GeH<sub>4</sub> adsorbate on a clean RuAl(110) substrate, coverage 1.00 per nm², reacted: split into GeH2 (on Ru) and 2 × H (on Ru), 2 Ge-H bonds opened by r2SCAN+rVV10 => shortest Ge-Ru bond length between adsorbate and surface 2.48 Å, shortest H-Ru bond length between adsorbate and surface 1.76 Å
gaseous MnO⁺, quintet, cation of: manganese monoxide by ωB97X-D3(BJ) => Hirshfeld charge q(Mn) 1.14 e, Hirshfeld charge q(O) -0.14 e, Hirshfeld spin population on the Mn atom 4.66, Hirshfeld spin population on the O atom -0.66
amorphous indium-gallium oxide (2:1 In:Ga), metal atom (of those within 4 Å) whose 1s level changes most at an O vacancy (charge +2) by HSE06 ΔSCF on r2SCAN geometries (remark: not checked against measurements; a learned potential made the glass; without the cell's charged background, about 0.2 eV higher per unit of positive charge; some sites aren't minima in HSE06; some sites include a lasting rearrangement of the glass) => average Ga 2p chemical shift at 4 gallium sites from the mean gallium binding energy in the defect-free film 0.34 eV, lowest Ga 2p binding energy shift among 4 Ga sites with respect to the Ga average in the defect-free film -0.16 eV, highest Ga 2p core-level shift among 4 Ga sites, relative to the mean Ga 2p binding energy of the defect-free film 0.70 eV
Br in place of one Si atom in the top plane of the Si-terminated NiSi2(111) surface, Br relaxes off the site by rev-vdW-DF2 (remark: metastable, as the impurity lies lower away from the site) => height of Br relative to the top atomic plane of the clean surface 1.04 Å, off-centre displacement of the bromine atom 1.16 Å, nearest-neighbor Br–Ni distance 2.59 Å, nearest-neighbor Br–Si distance 3.08 Å, net Bader charge of Br -0.40 e, maximum host-atom displacement 0.14 Å
a C dangling bond (backed by three Si) near the interface of SiO2 on the polar faces of 4H-SiC (model 2), 0.9 Å into the 4H-SiC from interface 2, the C face, (000-1), of 4H-SiC against SiO2 by HISS (remark: one site in one model; the same calculation in HSE06 failed its lab check) => Fermi level above the 4H-SiC VBM at which charge states 0 and -1 have equal formation energy 2.12 eV
CH<sub>3</sub>NH<sub>2</sub>(a) → CH<sub>3</sub>NH(a) + H(a) on the Mo(111) facet by RPBE//rev-vdW-DF2 (remark: not checked against measurements) => reaction energy at infinite separation of the adsorbed species -0.45 eV
CoSi<sub>2</sub>(111) (bare, Si-Co-Si termination), Hf atom (bonded to 3 N and 5 C) of intact adsorbed HfCp(NMe2)3, surface coverage 0.91 nm⁻² by r2SCAN ΔSCF on r2SCAN+rVV10 geometries (remark: its lab check passed, but had no case like this; its calibration, in a metal, may not carry over; less sure for a transition metal in a compound) => E<sub>B</sub>(Hf 4f7/2) (E<sub>F</sub> = 0, calibrated to one experimental line) 16.56 eV
ZrB<sub>2</sub> [P6/mmm], Ni<sub>B</sub> center by r2SCAN (remark: not checked against measurements; may not be converged with the cell's size) => defect formation energy of dissolved Ni, chemical potentials fixed by bulk Ni and bulk B 1.93 eV
P63mc phase of GaN incorporating 2.7×10²¹ Zn atoms per cm³ in place of 6.25% of its Ga atoms, neutral dopants in a periodic supercell, undoped r2SCAN lattice parameters, without SOC by TASK on r2SCAN geometries (remark: not checked against measurements; one dopant per cell can't show mixed charge states) => number of free holes per dopant atom 1
oxygen vacancy in amorphous InGaZnO<sub>4</sub> (cooling rate 3 K/ps), 168-atom supercell, sample 2 by DD-PBE0 (remark: a learned potential made the glass; not checked against measurements) => E<sub>C</sub> − ε(+2/0) with each charge state at its lowest-energy site 0.11 eV
a-SiO<sub>2</sub>, reaction Si-O + HF → Si-F + H-O of one molecule with one Si-O bond, at one 1.65 Å bond picked for a low product, with the attacked Si bonded to 4 O, and the leaving O to 2 Si at an angle of 157° to the bond, with the molecule beside it, before it reacts by r2SCAN+rVV10 (remark: a learned potential made the glass) => atoms-in-molecules (AIM) charge on the Si undergoing attack 3.27 e, net atomic charge of the leaving O from Bader analysis -1.63 e, Bader charge on the F atom of the molecule -0.81 e, QTAIM charge of the transferred H atom 0.76 e
gas-phase reaction POF3 → PF3 + O by a collision-limit estimate on ωB97M(2)//PBE0-D3(BJ) with Lindemann falloff (remark: not checked against measurements; the products need a change of spin) => log₁₀ k<sub>ub</sub> (s⁻¹), upper bound at T = 300 °C and p(N<sub>2</sub>) = 100 Pa -32.4